DFT results

formula & space group & system & theory & remark & result \\
\hline
SnS2 & Fd-3m & - & rVV10 & - & energy relative to the octahedral (1T) structure 6.64 meV/atom \\
In1 Lu1 Zn2 & #225 & - & r2SCAN & - & electron-phonon coupling constant λ 0.283; electrons' mean free path at 300 K 12.87 nm \\
Hf2Ti2Ru & R-3m & on the lattice of Ti2Nb2Ru & r2SCAN & - & density of states within about 0.2 eV of the Fermi level 0.849 states/eV per atom \\
Ag1 Be4 Li1 Na2 Sb4 & #12 & - & PET-OMat-S (machine-learned potential) & doubtful: the cell and its end members may not have kept one structure & energy of mixing from NaLiBe2Sb2 and NaAgBe2Sb2 in the P-3m1 structure 8.045 meV/atom \\
Sr2Al2Si2P5N & P1 & - & vdW-DF3-opt1 & doubtful: it includes the strain energy of another functional's geometry & formation energy -0.75 eV/atom \\
Ca2 F2 S1 & #164 & - & AFQMC & - & cohesive energy 5.144 eV/atom \\
Cd2 K2 S4 Sr1 & #12 & with the lattice vectors of K$_{2}$SrZn$_{2}$S$_{4}$ & PBEsol & - & lowest optical phonon at the zone centre (negative if imaginary) 50.29 cm⁻¹ \\
Bi1 Hf4 Ir4 Sb3 & #215 & - & r2SCAN+rVV10 & - & volume 20.9 Å³/atom \\
Al3 As4 In1 & #38 & - & r2SCAN+D4 & - & volume 23.9 Å³/atom \\
F6 Rb1 Tc1 & #225 & biaxially strained by +3% in the (110) plane & PBEsol & - & lowest optical phonon at the zone centre (negative if imaginary) 14.05 cm⁻¹ \\
Al1 Cu2 Se4 Tl1 & #82 & - & r2SCAN+SOC & - & volume 23.5 Å³/atom \\
Cd1 Pt2 Zn1 & #123 & - & PBEsol & - & resistivity from phonons at 300 K (in the basal plane) 3.756 μΩ cm; resistivity from phonons at 300 K (along c) 2.564 μΩ cm; electron-phonon coupling constant λ 0.137; electrons' mean free path at 300 K 36.96 nm \\